DFT results

Calculations on orthorhombic GePb2SSn2Te4 [Imm2, no. 44] (+1% (001) biaxial strain, out-of-plane dimension fixed) with optB86b-vdW yield a calculated smallest direct gap of 0.746 eV.

Calculations on Ba2SrZr2TiO9 [P-3m1] with GW (G₀W₀@r²SCAN) yield a calculated smallest direct gap of 4.511 eV.

Calculations on orthorhombic C3H5N3O8 [Cmc2_1, no. 36] ((001) biaxial strain, ε = -1%) with revPBE0 yield a calculated smallest direct gap of 6.447 eV.

With GGA-PBEsol, we obtain for rhombohedral BiLiO6Sc2 [R3, no. 146] (-2.25% (0001) biaxial strain, out-of-plane dimension fixed) a calculated smallest direct gap of 2.409 eV.

Calculations on Ga2SnGeO7 [Cm] (on the lattice of In2SnGeO7) with r²SCAN yield a calculated smallest direct gap of 1.585 eV.

Calculations on orthorhombic BaCr2O5 [Pmmn, no. 59] (+4.5% axial strain along [001] at fixed cross-section) with AK13 yield a calculated smallest direct gap of 1.009 eV.

Calculations on triclinic C10H16N2O2 [P-1, no. 2] (under 1 GPa pressure) with HSE06+D3 yield a calculated smallest direct gap of 4.207 eV.

With r²SCAN, we obtain for Sc2GeSe4 [C2/m] a calculated smallest direct gap of 1.208 eV.

With HSE06+D3, we obtain for epsilon-tellurium tetraiodide (+2.4% (001) biaxial strain, out-of-plane dimension fixed) (remark: doubtful: the step to a band edge, which was taken from another method's bands, may not hold here) a calculated smallest direct gap of 2.647 eV.

Calculations on trigonal BaMg2O8P2 [P-3, no. 147] with rSCAN yield a calculated smallest direct gap of 5.488 eV.

Calculations on RbKCl2F12 [R-3] (-2% biaxial strain in the (11-20) plane) with HSE yield a calculated smallest direct gap of 4.619 eV.

Calculations on monoclinic GeMg3O8Sn4 [Pm, no. 6] (under 4.5 GPa pressure) with rev-vdW-DF2 yield a calculated smallest direct gap of 0.653 eV.

With HSE06+D3, we obtain for triclinic C12H10Cl2HgN2O4 [P-1, no. 2] ((001) biaxial strain, ε = -1.5%) a calculated smallest direct gap of 3.710 eV.

With mBJ, we obtain for trigonal Al2GaInN4 [P3m1, no. 156] a calculated smallest direct gap of 2.111 eV.

With BEEF-vdW, we obtain for rhombohedral Al2ILiO6 [R3, no. 146] (fixed LiNi2IO6 cell) a calculated smallest direct gap of 3.603 eV.

With AM05, we obtain for full-Heusler Fe2GeTi [Fm-3m, no. 225] (remark: doubtful: the gap is so narrow that the bands may be crossed or inverted) a calculated smallest direct gap of 0.124 eV.

With PBEsol+D3(BJ), we obtain for rhombohedral Cd2InO6Sb [R3, no. 146] a calculated smallest direct gap of 0.743 eV.

Calculations on Pt3NiS8 [R-3m] with HSE06+D3(BJ) yield a calculated smallest direct gap of 1.060 eV.

With HSE, we obtain for RuAl2 [Fddd] (+2% biaxial strain in the (001) plane, other dimensions held) a calculated smallest direct gap of 1.652 eV, an energy relative to the unstrained cell of 13.87 meV/atom and a mean in-plane stress, positive in tension of 7.724 GPa.

With sX-LDA, we obtain for rhombohedral AlH6Lu [R-3m, no. 166] a calculated smallest direct gap of 3.405 eV.

Calculations on monoclinic Ag4SSe3Te4Y4 [Pm, no. 6] with rVV10 yield a calculated smallest direct gap of 1.532 eV.

Calculations on CO2-III [Cmce] (+2.4% uniaxial strain along [100]) with DD-r²SCANH yield a calculated smallest direct gap of 12.36 eV.

Calculations on orthorhombic Pb2S3Sn [Amm2, no. 38] with rev-vdW-DF2 yield a calculated smallest direct gap of 0.770 eV.

With GW (G₀W₀@HSE06), we obtain for tetragonal BrCdCl2Cs [P4/mmm, no. 123] a calculated smallest direct gap of 4.362 eV.

Calculations on monoclinic Al2SSeTe [Cm, no. 8] with GW (G₀W₀@HSE06) yield a calculated smallest direct gap of 2.867 eV.

With GW (G₀W₀@HSE06), we obtain for BaCuAlF6 [P312] (at 1.5 GPa) a calculated smallest direct gap of 5.338 eV.

Calculations on monoclinic C5H5Br5 [P2_1/c, no. 14] with HSE06+D3(BJ) yield a calculated smallest direct gap of 4.978 eV.

With HSE, we obtain for PbHg3SSe3 [P3m1] a calculated smallest direct gap of 0.762 eV and a hole mass (harmonic mean over directions) of 0.406 m_e.

Calculations on monoclinic C29H23OP [Cc, no. 9] (under 0.5 GPa pressure) with rVV10 yield a calculated smallest direct gap of 3.409 eV.

Calculations on β-germanium nitride (+2.4% [1-100]/[11-20] shear strain) with HSE yield a calculated smallest direct gap of 3.823 eV, an energy relative to the unstrained cell of 1.777 meV/atom and a shear stress of 1.947 GPa.

With HSE06+D3, we obtain for monoclinic F8MgO2V2 [C2/m, no. 12] (under 1 GPa pressure) a calculated smallest direct gap of 5.465 eV.

With HSE, we obtain for rhombohedral Cl6LiNaSn2 [R3, no. 146] a calculated smallest direct gap of 4.167 eV and a hole mass (harmonic mean over directions) of 1.454 m_e.